DFT results

Task: estimate the LAK result for TiNbO4 (Cmmm) (remark: doubtful: it includes the strain energy of another functional's geometry).
Answer: ΔH_f -3.05 eV per atom